Within rVV10, AlPS4 (C2/m) is found to have a formation energy of -0.7 eV/atom.
A neutral vacant Nb site (site 3 of 3) in Nb3MoS7Se (R3m, No. 160) (36-atom cell) was studied in GFN1-xTB (tight binding), where its density of states within about 0.4 eV of the Fermi level equals 0.661 states/eV per atom.
Within PBEsol, a substitutional Fe impurity at the Ni site in GdNi2O4 (I4_1/a, No. 88) (1 in 8) is found to have a density of states within about 0.4 eV of the Fermi level of 0.572 states/eV per atom, a spin polarisation near the Fermi level of -39.73 %, a net spin moment of the cell of 34 μB and a largest spin moment on one atom of 6.870 μB.
Within r2SCAN, LaNi3PtGa6 (Amm2, No. 38) is found to have a formation energy of -0.6 eV/atom.
Within HSE06, the (100) surface of Zr2Co2Au (P4/mbm) (3.4 Å film) is found to have a density of states within about 0.2 eV of the Fermi level of 0.391 states/eV per atom, a spin polarisation near the Fermi level of 26.33 % and a largest spin moment on one atom of 1.712 μB.
Cs3RbTl2Cl10 (Pmm2) was studied in r2SCAN, where its volume equals 36 Å³/atom.
A15 Nb3Si (Pm-3n, No. 223) was studied in r2SCAN+rVV10, where its density of states within about 0.4 eV of the Fermi level equals 1.056 states/eV per atom.
A substitutional Bi impurity at the Te site (site 4 of 5) in Pt5S2Se3Te5 (P3m1, No. 156) (1 in 15) was studied in HSE06+D3(BJ), where its density of states within about 0.4 eV of the Fermi level equals 0.212 states/eV per atom.